| Formula | Space group | System | Theory | Remark | Result |
|---|---|---|---|---|---|
| methylated amorphous SiO2 with 2.8 Si-CH3/nm² and 1.4 OH/nm² (model of SiOCH) | - | tricarbonyl(trimethylenemethane)ruthenium adsorbed on a full inhibitor layer of 1,3-dimethylimidazol-2-ylidene (bound by IMe + H* → C5H9N2*; 0.7 per nm²), 1.45 nm² cell | transition-state theory on ωB97M-V//r²SCAN+rVV10 | not checked against measurements; one patch of a glass that a learned potential made; the slab may have a lower form; with estimated vibrations | lg(k_des/s⁻¹), molecular desorption, T = 150 °C 11.9; lg(k_des/s⁻¹), molecular desorption, T = 250 °C 13.0 |
| gas-phase reaction Si(CH3)3(OCH3) + B(OH)(OSiH3)2 → Si(CH3)3(OB(OSiH3)2) + CH3OH | - | second reactant: a molecular model of boron's hydroxyl; surface modeled: silica | ωB97X-D3(BJ) | - | reacting Si-O bond length in reactant 1 1.66 Å; first-reactant Mayer bond order for the Si–O bond that undergoes reaction 1.12; Hirshfeld charge q_Si in reactant 1 0.43 e; H–O bond length (reacting bond, second reactant) 0.96 Å; Mayer bond order of the second reactant's reacting hydrogen–oxygen bond 0.91 |
| In-Ga-Zn oxide (amorphous, 5:1:3 metal atomic ratio) | - | O atom (bonded to 2 In and 2 Zn; to 3 In and 2 Zn without the defect; 3.66 Å from the defect) at interstitial H (charge -1; as a hydroxyl; nearest metals Ga at 2.4 Å, Ga at 2.6 Å, Zn at 2.6 Å, In at 2.7 Å and In at 2.8 Å) | r²SCAN | such values missed their lab check; a learned potential made the glass; it may ionize in a larger cell; metals trap two of the electrons, and in HSE06 such forms are almost never as stable as charge +1; includes a lasting rearrangement of the glass; the sign means little, as η is near 1 | ¹⁷O QCC (C_Q) 1.88 MHz; quadrupolar asymmetry 0.96 |
| H-transfer step from adsorbed CH2CHCHC to the Rh(111) surface, CH2CHCHC* → CHCHCHC* + H* | - | - | rev-vdW-DF2 | this method missed its lab check | barrier height from the adsorbed reactant to the transition state 0.61 eV |
| monoclinic As2Se3 | P21/c | interstitial Mo | r²SCAN+rVV10 with HSE06 band edges | a lower state may be missing | maximum stable charge state, q_max 3 e; lowest stable charge state -2 e |
| NO on the (0001) surface of cobalt | - | - | rev-vdW-DF2 | this method missed its lab check | E_ads (negative if bound) -2.67 eV; formation energy w.r.t. NH3(g) + H2O(g) + H2(g) 1.54 eV |
| silicon-I | - | v(Si)-Al(Si) pair, charge -1, spin 1, about D3d symmetry, nucleus: Al with 6 Si at 2.74 to 2.76 Å, part of the defect, 2.74 Å from the atom with the most spin | r²SCAN on HSE06 geometries | the ground state is unsure; the isotropic part lacks core polarization | isotropic component of the aluminum-27 hyperfine interaction -64.0 MHz; ²⁷Al anisotropic hyperfine constant b (A∥ = a + 2b) 0.58 MHz |
| hydroxylated monoclinic HfO2(001) surface (7.6 bridging OH/nm²) | - | C atom (in C6H16HfN2; bonded to 3 H and C; one of 2 alike) of the adsorbed product of the step O-H* + O-Hf(NEtMe)3* → (O)2Hf(NEtMe)2* + HNEtMe (earlier: Hf(NEtMe)4 binds at O-H and loses NEtMe as HNEtMe), coverage 0.95 per nm² | r²SCAN ΔSCF on r²SCAN+rVV10 geometries | its lab check passed, but had no case like this; the product may have lower forms | binding energy E_b of the carbon 1s level with respect to the vacuum level of the surface without adsorbates (calibrated to one measured line) 289.52 eV |
| GeCl2⁺ + OH⁻ channel in the electron-impact ion-pair dissociation of gas-phase GeCl2(OH) | - | - | r²SCAN-D4//ωB97X-D3(BJ) | not checked against measurements | 0 K thermochemical limit for the reaction 10.68 eV |
| amorphous InGaZnO4 (cooled at 270 K/ps) | - | In atom (bonded to 5 O at 2.05 to 2.22 Å), defect-free, quenched sample 2 | r²SCAN | such values missed their lab check, which had only other elements; a learned potential made the glass; the sign means little, as η is near 1 | ¹¹⁵In quadrupolar coupling constant C_Q 238 MHz; quadrupolar asymmetry 0.93 |
| Mo (110), bare | - | reaction MoOCl4 → MoOCl3* + Cl* at a full inhibitor layer of butanethiol (bound by BuSH → C4H9S* + ½ H2; 5.9 per nm²), less one molecule per cell,, 1.54 nm² cell | r²SCAN+rVV10 | not checked against measurements; an unconfirmed saddle; the inhibitors move aside, over an unknown barrier | ΔE‡ relative to the separated reactants -4.88 eV; ΔE‡ (from the adsorbed state) 0.14 eV |
| unsupported 6-cation-layer (001) slab cleaved from ferroelectric o-Hf0.5Zr0.5O2 (Pca21) | - | polar axis c, Hf and Zr in alternate planes, with 3 H2O taken up on each face and 1 × (H⁺ taken off on the positive face and H⁺ added on the negative face) per 26 Å² cell | PBEsol on r²SCAN+rVV10 geometries | not checked against measurements; rough, as the bare film leaves this phase | H2O adsorption energy per cell relative to the bare film (negative = favorable) -7.289 eV |
| antipolar orthorhombic Pbca HfO2 with a magnesium cation fraction of 3.12% and a compensating oxygen-vacancy concentration of 1.56% of O sites | - | clamped to the polar phase's (001) plane at +3% biaxial strain, in its own lowest orientation, one quasi-random Hf31MgO63 cell | r²SCAN | not checked against measurements | pseudocubic short-axis length 4.898 Å; intermediate axis length of the pseudocubic unit cell 5.178 Å; maximum pseudocubic lattice parameter 5.396 Å |
| perovskite compound SrTiO3 | - | (110) film at -0.5% biaxial strain, space group Cm, pseudocubic axes a ≤ b | r²SCAN+rVV10 | not checked against measurements; its symmetry isn't settled | lattice parameter along the a axis 3.894 Å; b lattice parameter 3.896 Å; c-axis length 3.878 Å; formula unit volume V_fu 58.82 Å^3; average bond angle at the anions bridging octahedra 172.9 deg; greatest deviation of any interaxial angle from 90° 0.5 deg |
| B3-type GaN with B at 12.5% cation-site occupancy | - | stress-free, one quasi-random Ga42B6N48 cell | r²SCAN+rVV10 | not checked against measurements | energy relative to the wurtzite phase 0.4 meV per formula unit |
| gas-phase dissociative electron attachment e⁻ + BiPh → Bi⁻ + Ph | - | - | r²SCAN-D4//ωB97X-D3(BJ) | not checked against measurements | 0 K thermochemical limit for the reaction 1.02 eV |